Calculated properties

With r2SCAN+rVV10, we obtain for Pu3TeBr7 (P3m1, no. 156) an electron effective mass of 23.00 m₀.

With r2SCAN+rVV10, we obtain for LaAgTeSe (R-3m) an electron effective mass of 0.81 m₀.

Calculations on Cs2Cu2NiF6 (cesium copper nickel fluoride) (C2/m, no. 12) with r2SCAN+U yield an electron effective mass of 0.69 m₀.

Calculations on Cs3TaTe2S2 (Fmm2, no. 42) with r2SCAN+rVV10 yield an electron effective mass of 1.00 m₀.

With DFT-r2SCAN, we obtain for Pb2MgNpO8 (lead magnesium neptunium oxide) (Cmmm, no. 65) an electron effective mass of 1.90 m₀.

With r2SCAN+rVV10, we obtain for RbAg2PSe3S (Cm) an electron effective mass of 0.21 m₀.

With r2SCAN+rVV10, we obtain for Li3NpBr8 (lithium neptunium bromide) (C2/m, no. 12) an electron effective mass of 6.80 m₀.

With r2SCAN+rVV10, we obtain for KPrSeS (R3m, no. 160) an electron effective mass of 0.55 m₀.

Calculations on C6H12CaO14P2 (P-1) with r2SCAN+rVV10 yield an electron effective mass of 3.60 m₀.

Calculations on PbMnTeO6 (P312, no. 149) with r2SCAN+U yield an electron effective mass of 1.80 m₀.

Calculations on Li3(TeO3)(OH) (P2_1/m, no. 11) with r2SCAN+rVV10 yield an electron effective mass of 1.90 m₀.

With DFT-r2SCAN, we obtain for In2O(PO4) (P-1, no. 2) an electron effective mass of 0.67 m₀.

Calculations on SrPaCl6 (strontium protactinium chloride) (C2/m, no. 12) with r2SCAN+rVV10 yield an electron effective mass of 8.40 m₀.

Calculations on Ge2TeSe (Pmc21) with r2SCAN+rVV10 yield an electron effective mass of 0.27 m₀.

With DFT-r2SCAN, we obtain for YRuF6 (yttrium ruthenium fluoride) (C2/m, no. 12) an electron effective mass of 9.80 m₀.

Calculations on (C2H5N4)(NO3) (Cc, no. 9) with r2SCAN+rVV10 yield an electron effective mass of 7.60 m₀.